{"compound": "surface reaction Si2H6* → 2 SiH3* over the Si-terminated (112) plane of tetragonal MoSi2", "method": "RPBE//rev-vdW-DF2", "remark": "DFT didn't follow the whole path", "energy of the transition state relative to the gas-phase reactant [eV]": 0.94}
{"compound": "surface reaction HCOOH_ads → CHOH_ads + O_ads on Mo(110) with 5.3 × 10¹⁴ cm⁻² of preadsorbed Cl", "system": "periodic surface cell of 1.12 square nanometres", "method": "RPBE//rev-vdW-DF2", "remark": "the barrier may be too high, as the path starts above the reactants' lowest state; the layer rearranges into a higher form than its reference, and a lower one may exist; any barrier to entering the layer is left out", "energy of the transition state relative to the gas-phase reactant [eV]": 0.31}
{"compound": "reaction Sc(Me-amd)Cp2* → ScCp2* + Me-amd* on Al/Sc-terminated Al3Sc(111)", "system": "Me-amd: N,N'-dimethylacetamidinate", "method": "RPBE//rev-vdW-DF2", "remark": "only an estimate, as no saddle converged", "energy of the transition state relative to the gas-phase reactant [eV]": 1.25}
{"compound": "loss of one H atom from adsorbed CH3OH to the Rh(111) surface, leaving CH3O* and H*, at a CH2CHCH2 precoverage of 3.0 per nm²", "system": "periodic surface cell of 1.01 square nanometres", "method": "rev-vdW-DF2", "remark": "this method missed its lab check on clean surfaces' barriers; any barrier to entering the layer is left out", "energy of the transition state relative to the gas-phase reactant [eV]": 0.16}